First-principles data

MN12-SX predicts that monoclinic C<sub>6</sub>H<sub>3</sub>F<sub>3</sub> [C2/c, monoclinic] (under 3 GPa pressure) has a calculated VBM–CBM gap of 5.41 eV.
HSE12s predicts that SnPb9Si2 [P-4m2] has a calculated VBM–CBM gap of 0.00 eV.
r²SCAN predicts that monoclinic TiAu<sub>6</sub>Ag [C2/m, monoclinic] has a volume of 17.2 Å³/atom.
HSE gives SrPdAs2O6 [R3m] (remark: doubtful) a harmonic mean of the directional hole effective masses of 5.812 m0.
MS-B86bl predicts that tetragonal MnPt<sub>6</sub>In [P4/mmm, tetragonal] has a net spin moment of 0.53 Bohr magnetons per atom.
GGA-PBEsol gives monoclinic Ag<sub>2</sub>ZnGa<sub>2</sub>S<sub>5</sub> [Cm, monoclinic] a volume of 20.8 Å³/atom.
HSE gives Cs2UO4 [I4/mmm] (+2.25% biaxial strain in the (001) plane, other dimensions held) a calculated E<sub>g</sub>^dir of 3.779 eV.
SevenNet-0 (machine-learned potential) predicts that orthorhombic BaLaAuTe<sub>3</sub> [Cmcm, orthorhombic] has a formation energy per atom of -1.38 eV per atom.